DFT results

monoclinic SnZrPb2O7 (C2)
functional: B3LYP
theoretical bandgap: 1.52 eV

LuNi2Si2 (I4/mmm)
functional: r2SCAN meta-GGA
remark: without LO-TO splitting
highest phonon wavenumber at q = 0 (without LO–TO splitting): 427 cm⁻¹

tetragonal LaCr2Si2C (P4/mmm), uniaxial [001] strain of +1%
functional: r2SCAN meta-GGA
lowest optical phonon frequency at Γ (imaginary shown as negative): 159.8 cm⁻¹

monoclinic Sr5MgS6 (C2/m)
functional: WC
remark: doubtful: it includes the strain energy of another functional's geometry
enthalpy of formation: -2.04 eV atom⁻¹

cubic BaY3Pd (Pm-3m)
functional: DFT (PBEsol)
lowest optical phonon frequency at Γ (imaginary shown as negative): 17.61 cm⁻¹

rhombohedral In3Al2Sb2As3 (R3m)
functional: r2SCAN+D3(BJ)-ATM
theoretical bandgap: 0.00 eV

tetragonal EuPdGe3 (I4mm)
functional: r2SCAN meta-GGA
largest local spin magnetic moment μ_spin: 6.841 μ_B

tetragonal HfRh2Pd (P4/mmm)
functional: DFT (PBEsol)
remark: without LO-TO splitting
highest phonon wavenumber at q = 0 (without LO–TO splitting): 217 cm⁻¹

tetragonal GeSe2 (I4/mcm)
functional: HSE06 hybrid DFT
lowest optical phonon frequency at Γ (imaginary shown as negative): -97.47 cm⁻¹

tetragonal SrCoCu2O4 (P4/mmm)
functional: optB86b-vdW
total magnetic moment per atom: 0.20 Bohr magnetons per atom

CdZn2S2Se (C222), +0.5% biaxial strain in the (001) plane
functional: HISS
theoretical bandgap: 2.39 eV

rhombohedral GaAlB2N4 (R3m), P = 9 GPa
functional: HSE12
theoretical bandgap: 4.35 eV

LiPbSb (P4/nmm)
functional: r2SCAN meta-GGA
harmonic mean of the directional hole effective masses: 0.119 mₑ

tetragonal Mn2InGe (I4mm)
functional: WC
remark: doubtful: the result may owe much to the strain of another method's geometry
D(E) averaged from about 0.2 eV below to about 0.2 eV above EF: 0.722 states/eV per atom
Fermi-surface average of vF: 3.718 10⁵ m/s
spin polarisation near the Fermi level: -19.96 %
largest local spin magnetic moment μ_spin: 3.262 μ_B

orthorhombic MgCd3SeTe3 (Pmm2)
functional: MS-PBEl
volume per atom: 33.4 A^3/atom

mohite (Cu2SnS3), P = 3 GPa
functional: PET-MAD-S 1.6 (machine-learned potential)
lowest optical phonon frequency at Γ (imaginary shown as negative): 48.85 cm⁻¹